N on O's site in alpha-Ga4GeO8 (space group C2/m) (site 4i at 0.11 0 0.7) was studied in r2SCAN with HSE06 band edges, where its luminescence band width at 300 K for capture of a hole by the defect with charge -1 equals 0.63 eV.
An Al dopant on a Si site in Na2MgSi5O12 clinopyroxene (2f position, fractional coordinates 0.5, 0.85, 0.25) was studied in r2SCAN with HSE06 band edges (remark: further charges may be stable), where its acceptor ionization energy (-1/0) equals 1.56 eV and its (-1/0) CTL below the CBM equals 5.44 eV.
Electron self-trapping in tin(IV) sulfide (space group R-3m) was studied in r2SCAN+rVV10 (remark: no self-trapped carrier was found), where its polaron self-trapping energy equals 0.00 eV.
The (111) surface plane of rock-salt hafnium mononitride (terminated by a half-occupied layer of Hf, with N beneath) was studied in DFT (r2SCAN), where its isotropic part of the surface stress tensor (positive for tension) equals 1.1 N/m.
Within hybrid DFT (HSE06), H at an interstitial site in chalcopyrite-type ZGP is found to have a (-1/+1) CTL above the VBM of 1.33 eV and a (-1/+1) CTL below the CBM of 0.56 eV.
Within r2SCAN on a learned potential's paths, N vacancy migration in ordered Ga0.25Al0.75N (space group Cm) (ion charge: -3, path: the easiest that leads in all three directions) is found to have a migration energy for three-dimensional diffusion of 3.39 eV.
Within r2SCAN+rVV10 with HSE06 band edges, a C dopant on a P site in ordered InAs0.75P0.25 (space group P-43m) is found to have an acceptor ionization energy (-1/0) of 0.03 eV and a (-1/0) CTL below the CBM of 0.62 eV.
A Cd dopant on an Ag site in Na4AgF5 (space group Immm) was studied in r2SCAN with HSE06 band edges (remark: further charges may be stable), where its unpaired-electron count n_unp at a net charge of +1 equals 0.00 and its unpaired-electron count n_unp at a net charge of 0 equals 1.
A Te monovacancy in ordered CdTe0.25Se0.75 (space group R3m) was studied in hybrid DFT (HSE06) (remark: further charges may be stable), where its (0/+2) CTL above the VBM equals 0.40 eV and its (0/+2) CTL below the CBM equals 0.52 eV.
KTaOI4 (space group C2) was studied in hybrid DFT (HSE06), where its calculated electronic band gap of a single layer equals 1.68 eV.
Interstitial Ti in baddeleyite titania was studied in r2SCAN with HSE06 band edges (remark: further charges may be stable), where its ZPL position for hole capture by a center of charge +3 equals 2.10 eV, its Franck–Condon shift for hole capture at charge +3 equals 0.84 eV, its luminescence band maximum for radiative capture of a hole by the defect with charge +3 equals 1.26 eV and its luminescence band width at 300 K for capture of a hole by the defect with charge +3 equals 0.62 eV.
Within r2SCAN+rVV10, the (10-4) surface plane of KYGeS4 (space group P21) (terminated by K (out of K2Y2), with S, a half-occupied layer of K2Y2, Ge, 3 S, S, 3 S, Ge, KY2 (out of K2Y2) and Ge beneath) is found to have a specific surface energy of 0.38 J m-2.
Fe hopping between interstitial positions in α-quartz silicon dioxide (q = +2, unpaired electrons: 4) was studied in RPA+ on r2SCAN's orbitals (remark: this method missed its lab check), where its diffusion barrier along [0 0 1] equals 0.11 eV.
iron diantimonide (space group Pnnm) was studied in DFT (r2SCAN), where its magnetic moment per atom equals 0.00 μB/atom.
The (100) surface plane of rock-salt titanium mononitride (space group Fm-3m) (TiN-terminated, with TiN beneath) was studied in DFT (r2SCAN), where its isotropic part of the surface stress tensor (positive for tension) equals 4.4 N/m.
The (001) surface plane of Y2BiO2 (space group I4/mmm) (terminated by a half-occupied layer of Bi, with Y beneath) was studied in DFT (r2SCAN), where its E_vac − EF equals 5.34 eV.
The (10-12) surface plane of SrHgSn (space group P63mc) (terminated by a half-occupied layer of Hg, with Sn and 2 Sr beneath) was studied in DFT (r2SCAN), where its E_vac − EF equals 3.27 eV.
The (100) surface plane of ZnSn2O5 (space group Cmcm) (ZnSn2O5-terminated, with ZnSn2O5 beneath, from the bulk band edges) was studied in hybrid DFT (HSE06), where its E_vac − E_VBM equals 7.07 eV.
C on the Si site neighboring a S dopant on a C site in 4H-silicon carbide was studied in hybrid DFT (HSE06) (remark: C_Si–S_C can rearrange into a lower defect), where its (0/+1) CTL above the VBM equals 2.35 eV and its donor ionization energy (0/+1) equals 0.79 eV.
BiSbSe3 (space group Pnma) was studied in r2SCAN+rVV10, where its exfoliation energy without layer relaxation equals 30.8 meV Å⁻², its basal spacing of the crystal equals 5.95 Å and its shortest interlayer contact equals 3.49 Å.
Within DFT (r2SCAN), the (001) surface plane of Al2IrO6 (space group P42/mnm) (AlO2-terminated, with IrO2 beneath) is found to have an isotropic part of the surface stress tensor (positive for tension) of -1.8 N/m.
Within DFT (r2SCAN), a neutral Ni monovacancy in LaNiIn4 (space group Cmcm) (in the nickel-rich limit) is found to have an E_form of 0.70 eV.
PtV2S6 (space group C2/m) was studied in r2SCAN+rVV10, where its overall nucleus-to-nucleus thickness of the 2D sheet equals 2.99 Å, its basal spacing of the crystal equals 5.44 Å and its shortest interlayer contact equals 3.33 Å.
H hopping between interstitial positions in fluorite-type calcium fluoride (q = +1) was studied in DFT (r2SCAN), where its barrier to long-range migration in three dimensions equals 0.50 eV.
A K dopant on a Ba site in BaAg2MgV2O8 (space group P-3) (at the chemical potentials of the host's decomposition phases) was studied in r2SCAN with HSE06 band edges (remark: further charges may be stable), where its formation energy E_f of the defect with charge 0 for a Fermi level at the top of the valence band equals 1.03 eV and its formation energy E_f of the defect with charge -1 for a Fermi level at the top of the valence band equals 1.92 eV.
Within r2SCAN+rVV10 with HSE06 band edges, an As dopant on a Se site in 1T-hafnium diselenide (space group P-3m1) (in the growth environment that most promotes this defect) (remark: further charges may be stable) is found to have a formation energy (EF = Eg/2) of 1.01 eV.
Within DFT (r2SCAN), calcium metasilicate-walstromite is found to have a calculated bandgap energy of 5.55 eV.
Within r2SCAN+rVV10, C4H10N4Na2O7 (space group P-1) is found to have a calculated bandgap energy of 3.26 eV.
The (001) surface plane of YAgHfS4 (space group Imma) (Hf2S4-terminated, with Ag beneath, from the bulk band edges) was studied in DFT (r2SCAN), where its E_vac − E_VBM equals 5.90 eV.
Within DFT (r2SCAN), the (121) surface plane of Y3Ag4Sn4 (space group Immm) (Ag-terminated, with Sn beneath) is found to have an outward displacement of the outermost Ag atoms relative to the slab centre of -0.23 Å.
The (110) surface plane of Pd2MnIn (space group Fm-3m) (Pd2MnIn-terminated, with Pd2MnIn beneath) was studied in DFT (r2SCAN), where its outward displacement of the outermost Pd atoms relative to the slab centre equals -0.15 Å, its outward displacement of the outermost Mn atoms relative to the slab centre equals -0.04 Å and its outward displacement of the outermost In atoms relative to the slab centre equals 0.17 Å.
Within r2SCAN+U, the (110) surface plane of trirutile iron tellurate (terminated by 3 O, with Fe4Te2O6 beneath, from the bulk band edges) is found to have an E_vac − E_CBM of 5.84 eV.